Computed values

compound & symmetry & system & theory & result \\
\hline
monoclinic dimagnesium tricarbide(100) surface & C2/m & 4.7 Å film & N12-SX & electron affinity 2.2 eV \\
hexagonal Co1 Ni2 Pd1(11-20) surface & P-6m2 & 3.8 Å film & DFT-PBEsol & density of states within about 0.2 eV of the Fermi level 1.381 states/eV per atom; spin polarisation near the Fermi level -73.04 %; largest spin moment on one atom 1.995 μB \\
trigonal Cu1 Mg1 P2 Y1(11-20) surface & P3m1 & 16.0 Å film & r²SCAN+D3(BJ) & surface energy 1.4 J/m2 \\
monoclinic Ge1 N2 Sr6(010) surface & C2/m & 5.3 Å film & DFT-r2SCAN & density of states within about 0.2 eV of the Fermi level 0.425 states/eV per atom \\